{"formula": "H interstitial near the Si(111) interface with SiO2", "case": "site in a-SiO2 at 0.1 Å from interface no. 1, coordinated by 2 Si in the +1 state and by 1 Si in the -1 state", "xc": "HSE06", "remark": "one site in one model; a metastable level; its rebonding leaves an atom further out short of a bond; this method missed its lab check", "(0/-1) charge transition level above the Si VBM [eV]": 0.51, "depth of the (0/-1) transition level below the Si conduction band edge [eV]": 0.62, "0/-1 trap level above the valence band edge of amorphous SiO2 [eV]": 4.01, "(0/-1) charge transition level below the CBM of amorphous SiO2 [eV]": 3.46}